Computed values

compound  system  theory  remark  enthalpy relative to the separated reactants at 298 K [kJ/mol]
reactant complex of the gas-phase reaction HfCp2Cl2 + Si(OH)2(OSiH3)2 → Hf(OSi(OH)(OSiH3)2)CpCl2 + CpH  singlet; second reactant: a molecular model of a geminal silanol; surface modeled: silica  r²SCAN-D4//ωB97X-D3(BJ)  not checked against measurements  -38.7
encounter complex of ScBr₃ and SiCl₂ preceding the gas-phase insertion that yields Sc(SiBrCl₂)Br₂  calculated as a singlet  r²SCAN-D4//ωB97X-D3(BJ)  not checked against measurements  -125.8
product complex of the vapor-phase ligand redistribution SiF₄ + Zn(C₂H₅)₂ → SiF₃CH₂CH₃ + Zn(C₂H₅)F  calculated as a singlet  PBE0-D3(BJ)//ωB97X-D3(BJ)  not checked against measurements  -18.6
the reactant complex of the gas-phase ligand exchange PtF6 + BH3 → PtHF5 + BH2F  triplet  PBE0-D3(BJ)//ωB97X-D3(BJ)  not checked against measurements; strong spin-orbit coupling is left out  -214.1
the reactant complex of the gas-phase reaction HfCpCl3 + HOSiH2OSiH2OH → Hf(OSiH2OSiH2OH)CpCl2 + HCl  singlet; path: proton relay through the neighboring OH; second reactant: a molecular model of a pair of neighbouring silanols; surface modeled: silica  PW6B95-D3(BJ)//ωB97X-D3(BJ)  not checked against measurements  -98.2
an intermediate of the gas-phase ligand exchange BCl3 + Al(N(CH3)2)3 → BCl2N(CH3)2 + Al(N(CH3)2)2Cl  singlet, with both the old and the new bonds  PBE0-D3(BJ)//ωB97X-D3(BJ)  not checked against measurements  -172.1
reactant complex of the gas-phase reaction CoCp(CO) + SiH3NHSiH3 → CoH(N(SiH3)2)Cp(CO)  triplet; second reactant: a molecular model of an imide bridge; surface modeled: silicon nitride  PW6B95-D3(BJ)//ωB97X-D3(BJ)  not checked against measurements  -40.8
reactant complex (RC) of the oxidative addition Ni(CO)₃(g) + Si₂H₆(g) → Ni(SiH₃)₂(CO)₃(g)  calculated as a singlet  PW6B95-D3(BJ)//ωB97X-D3(BJ)  not checked against measurements  -33.3
encounter complex in the gas-phase protolytic reaction of Al(CH₃)₂Cl with HCl yielding Al(CH₃)Cl₂ and CH₄  calculated as a singlet  r²SCAN-D4//ωB97X-D3(BJ)  not checked against measurements  -28.8
product complex of the vapor-phase ligand redistribution ZnCl₂ + AlH₃ → ZnHCl + AlH₂Cl  calculated as a singlet  r²SCAN-D4//ωB97X-D3(BJ)  not checked against measurements  -178.2
the reactant complex of the gas-phase reaction Si(OCH3)3(CH2CH2CH3) + Si(OH)(OSiH3)3 → Si(OCH3)2(CH2CH2CH3)(OSi(OSiH3)3) + CH3OH  singlet; second reactant: a molecular model of a lone silanol; surface modeled: silica  PBE0-D3(BJ)//ωB97X-D3(BJ)  not checked against measurements  -52.3
encounter complex of MoCl₅ and SiF₂ preceding the gas-phase insertion that yields Mo(SiClF₂)Cl₄  spin-1/2 state  PBE0-D3(BJ)//ωB97X-D3(BJ)  not checked against measurements  -27.1
prereaction complex for the ligand exchange Nb(CH₃)₃Cl₂(g) + BH₃(g) → NbH(CH₃)₃Cl(g) + BH₂Cl(g)  calculated as a singlet  ωB97M-V//ωB97X-D3(BJ)  not checked against measurements  -133.0
reactant complex of the gas-phase protolysis MoH2Cp2 + HCl → MoH2CpCl + CpH  calculated as a singlet  ωB97M-V//ωB97X-D3(BJ)  not checked against measurements  -32.3
product complex of the vapor-phase ligand redistribution SnCl₄ + AlH₃ → SnHCl₃ + AlH₂Cl  calculated as a singlet  PW6B95-D3(BJ)//ωB97X-D3(BJ)  not checked against measurements  -142.9
the reactant complex of the gas-phase reaction SiCl3(CH2CH2CH3) + Si(O)(OSiH3)3 → SiCl3(CHCH2CH3) + Si(OH)(OSiH3)3  doublet; second reactant: a molecular model of a non-bridging oxygen, which is an Si-O radical; surface modeled: silica  ωB97M-V//ωB97X-D3(BJ)  not checked against measurements  -26.8
encounter complex of MoCl₄ and SiH₂ preceding the gas-phase insertion that yields Mo(SiH₂Cl)Cl₃  multiplicity = 3  PW6B95-D3(BJ)//ωB97X-D3(BJ)  not checked against measurements  -110.2
reaction intermediate along the gas-phase insertion pathway from AlF₃ and SiH₂ to Al(SiH₂F)F₂  singlet, both breaking and forming bonds present  ωB97M-V//ωB97X-D3(BJ)  not checked against measurements  -129.2
the reactant complex of the gas-phase oxidative addition CoCl2 + HCl → CoHCl3  quartet  PW6B95-D3(BJ)//ωB97X-D3(BJ)  not checked against measurements  -33.4
the reactant complex of the gas-phase abstraction SiH3N(CH3)2 + Cl → SiH2N(CH3)2 + HCl  doublet  r²SCAN-D4//ωB97X-D3(BJ)  not checked against measurements  -111.7
the reactant complex of the gas-phase oxidative addition Ru(Me-amd)2(CO) + H2O → RuH(Me-amd)2(OH)(CO)  singlet; Me-amd: N,N'-dimethylacetamidinate  r²SCAN-D4//ωB97X-D3(BJ)  not checked against measurements  -79.1
reactant complex of the gas-phase oxidative addition RhCp(CO) + SiH2Cl2 → Rh(SiH2Cl)CpCl(CO)  calculated as a singlet  ωB97M-V//ωB97X-D3(BJ)  not checked against measurements  -72.6
encounter complex in the gas-phase protolytic reaction of AlCl₃ with H₂O₂ yielding Al(OOH)Cl₂ and HCl  calculated as a singlet  PBE0-D3(BJ)//ωB97X-D3(BJ)  not checked against measurements  -103.2
the product complex of the gas-phase protolysis Ru(dmpd)2 + HCl → Ru(dmpd)Cl + Hdmpd  singlet; Hdmpd: 2,4-dimethyl-1,3-pentadiene, dmpd: 2,4-dimethylpentadienyl  ωB97M-V//ωB97X-D3(BJ)  not checked against measurements  -59.8
pre-reactive complex in the gas-phase reaction of WF₆ with Si(NH₂)₄ to give W(NH₂)F₅ and SiF(NH₂)₃  singlet; second reactant: a molecular model of an amino group; surface modeled: silicon nitride  ωB97M-V//ωB97X-D3(BJ)  not checked against measurements  -49.6
the product complex of the gas-phase ligand exchange IrCl(CO)3 + AlH3 → IrH(CO)3 + AlH2Cl  singlet  r²SCAN-D4//ωB97X-D3(BJ)  not checked against measurements  -232.9
the reactant complex of the gas-phase abstraction InF3 + CH3 → InF2 + CH3F  doublet  PBE0-D3(BJ)//ωB97X-D3(BJ)  not checked against measurements  -52.6
reactant-side complex on the gas-phase pathway from MoOCl₄ + cyclo[OSiH₂OSiH₂] to MoO(OSiH₂OSiH₂Cl)Cl₃  singlet; second reactant: a molecular model of a siloxane ring of two Si; surface modeled: silica  ωB97M-V//ωB97X-D3(BJ)  not checked against measurements  -78.9
the reactant complex of the gas-phase insertion MoO2Br2 + SiF2 → MoO2(SiBrF2)Br  singlet  r²SCAN-D4//ωB97X-D3(BJ)  not checked against measurements  -37.3
product complex (PC) of Al(CH₃)₃(g) + SiH(OSiH₃)₃(g) → AlH(CH₃)₂(g) + Si(CH₃)(OSiH₃)₃(g)  singlet; second reactant: a molecular model of a hydride; surface modeled: silica  PW6B95-D3(BJ)//ωB97X-D3(BJ)  not checked against measurements  -90.9
reactant complex of the gas-phase reaction CoCp(CO) + B(OH)(OSiH3)2 → CoH(OB(OSiH3)2)Cp(CO)  triplet; second reactant: a molecular model of boron's hydroxyl; surface modeled: silica  r²SCAN-D4//ωB97X-D3(BJ)  not checked against measurements  -41.3
pre-reactive complex in the gas-phase reaction of Al(CH₃)₃ with HOSiH₂OSiH₂OH to give Al(OSiH₂OSiH₂OH)(CH₃)₂ and CH₄  singlet; second reactant: a molecular model of a pair of neighbouring silanols; surface modeled: silica  ωB97M-V//ωB97X-D3(BJ)  not checked against measurements  -78.9